DFT results

- Ta2Mo [P4/nmm], Mo-site Mn (Mn(Mo)), substitution level 1/8: SevenNet-0 (machine-learned potential) substitution energy 0.52 eV